Calculated properties

| Formula | Space group | Case | Functional | Remark | Defect formation enthalpy ΔH_f [eV] |
|---|---|---|---|---|---|
| Hf6TiC5N2 | Cm | point defect V_{Hf}[0] (site 1 of 6), relative to the pure elements, supercell of 42 atoms | N12 | doubtful: it includes the strain energy of another functional's geometry | 8.61 |
| Zn2Cr3AlSe8 | R-3m | point defect Cu_{i}[0], relative to the pure elements, supercell of 28 atoms | DFT (PBEsol) | - | 1.21 |
| CaCu3S3 | R-3 | point defect V_{S}[0], relative to the pure elements, supercell of 28 atoms | vdW-DF-C09 | doubtful: it includes the strain energy of another functional's geometry | 2.59 |
| ordered Mg0.375Cd0.375Zn0.25O | C2/m | point defect Cd_{Zn}[0], relative to the pure elements, supercell of 32 atoms | r2SCAN meta-GGA | - | 0.88 |
| Mg2Y3Ag | P4/mmm | point defect V_{Mg}[0], relative to the pure elements, supercell of 24 atoms | PET-OMat-S (machine-learned potential) | - | 1.43 |
| Y3IrAl3SnGe | P3 | neutral C interstitial, 27-atom cell, from the pure elements | rev-vdW-DF2 | doubtful: it includes the strain energy of another functional's geometry | 1.39 |
| Ru3PtAl4 | R-3m | point defect Al_{Ru}[0] (14-fold site), relative to the pure elements, supercell of 32 atoms | DFT (PBEsol) | - | 0.69 |
| Zr8NO3 | C2/m | neutral Zr vacancy (site 1 of 3), 36-atom cell, from the pure elements | DFT (PBEsol) | - | 3.37 |
| La2RuSi | R3m | point defect Ru_{i}[0], relative to the pure elements, supercell of 28 atoms | HSE06 hybrid DFT | doubtful: it includes the strain energy of another functional's geometry | 0.05 |
| TaVMo8Si6 | C2 | neutral antisite vanadium on the Si sublattice (next to 8 Mo and 2 Si), relative to the pure elements, supercell of 32 atoms | DFT (PBEsol) | - | 1.83 |
| ScPd14Ag | P4/mmm | point defect V_{Pd}[0] (site 1 of 5), relative to the pure elements, supercell of 32 atoms | PET-OMAD-S (machine-learned potential) | - | 1.62 |
| Ti4NbNi3Ge4 | Pm | point defect V_{Ni}[0] (3-fold site), relative to the pure elements, supercell of 24 atoms | PET-OMat-S (machine-learned potential) | - | 1.74 |
| HfTi2C3 | I4/mmm | neutral C vacancy (next to 4 Hf and 2 Ti), 30-atom cell, from the pure elements | AM05 | doubtful: it includes the strain energy of another functional's geometry | 0.89 |
| Ca2Ir4Ga3Sn | P-4m2 | point defect Sn_{Ir}[0] (site 2 of 3), relative to the pure elements, supercell of 30 atoms | HSE06 hybrid DFT | doubtful: it includes the strain energy of another functional's geometry | 1.42 |
| ZrTa2Ir9 | P4/mmm | point defect V_{Ir}[0] (site 3 of 4), relative to the pure elements, supercell of 24 atoms | r2SCAN meta-GGA | - | 3.44 |
| VCrFeSi | F-43m | neutral antisite vanadium on the Fe sublattice, relative to the pure elements, supercell of 32 atoms | MACE-MPA-0 (machine-learned potential) | - | 0.55 |